Within DFT-LDA, B2 CoAl (remark: doubtful) is found to have a DOS near E_F (about ±0.4 eV) of 0.434 states/eV per atom.

Within GGA-PBEsol, neutral B in an interstitial position (B_i) in ThNi2 in Fd-3m (24-atom cell) is found to have a DOS near E_F (about ±0.4 eV) of 0.920 states/eV per atom.

A neutral Sn vacancy (VSn) (site 5 of 5) in NaSn2 in C2/m (24-atom cell) was studied in r2SCAN+SOC, where its DOS near E_F (about ±0.4 eV) equals 0.232 states/eV per atom.

LiLaCdP2 in Pmmm was studied in GGA-PBEsol, where its DOS near E_F (about ±0.4 eV) equals 0.291 states/eV per atom, its G_H equals 39.30 GPa, its Young's modulus (Voigt–Reuss–Hill average) equals 99.39 GPa and its ν_H equals 0.265.